Calculated properties

According to r2SCAN on HSE06 geometries, a defect pair of a F-on-O substitution and a Ti-on-Mg substitution in B1 magnesium oxide (charge state 0, total spin 3/2, point group approx. Cs) has a net spin on all the F atoms of 0.12 electrons, a net spin on all the Mg atoms of 0.32 electrons, a net spin on all the O atoms of 0.42 electrons and a net spin on all the Ti atoms of 2.14 electrons. According to DD-PBE0 on HSE06 geometries, F on O's site next to Sc on Zr's site in monoclinic ZrO2 in P21/c (charge +1, spin 1/2, on the O site with 3 Zr at a mean 2.09 Å, about C1 symmetry) has a net spin on all the F atoms of 0.01 electrons, a net spin on all the O atoms of 1.03 electrons, a net spin on all the Sc atoms of -0.01 electrons and a net spin on all the Zr atoms of -0.04 electrons. At the PBEsol on HSE06 geometries level, F on O's site next to Zn on In's site in bixbyite In2O3 in Ia-3 (charge +1, spin 1/2, on the In site with 6 O at a mean 2.19 Å, about C1 symmetry) shows a net spin on all the F atoms of 0.00 electrons, a net spin on all the In atoms of -0.01 electrons, a net spin on all the O atoms of 0.95 electrons and a net spin on all the Zn atoms of 0.06 electrons. According to r2SCAN on HSE06 geometries, a defect pair of a F-on-O substitution and an In-on-Hf substitution in baddeleyite-type hafnia (S = 1/2 center of charge +1 and roughly C1 symmetry, on the O site coordinated by 3 Hf at 2.08 Å on average) has a net spin on all the F atoms of 0.00 electrons, a net spin on all the Hf atoms of -0.04 electrons, a net spin on all the In atoms of 0.00 electrons and a net spin on all the O atoms of 1.04 electrons.